Simulation summary

ωB97X-D3(BJ) predicts that the gas-phase insertion InCl3 + SiH2 → In(SiH2Cl)Cl2 has a Hirshfeld atomic charge q(In) in the product of 0.52 e and a Hirshfeld atomic charge q(Si) in the product of 0.22 e.